Computed values

PBEsol gives the neutral Au self-interstitial in AuSn₃ in C2, monoclinic (32-atom cell) a largest displacement of a host atom of 0.888 angstrom.
TASK gives the (110) MgPd₂Y surface in P4/mmm, tetragonal (4.8 Å film) a density of states within about 0.2 eV of the Fermi energy of 0.440 states/eV per atom.
SCAN gives a neutral Sn vacancy defect (site 1 of 3) in GeO₈Sn₃ in Pmmm, orthorhombic (24-atom cell, from the pure elements) (remark: doubtful: it includes the strain energy of another functional's geometry) an energy of formation of 12.92 eV.
optB88-vdW predicts that a neutral Rh-on-Ir antisite (site 1 of 2) in MoIr6Rh in P-6m2 (24-atom cell, from the pure elements) (remark: doubtful: it includes the strain energy of another functional's geometry) has an energy of formation of -0.06 eV.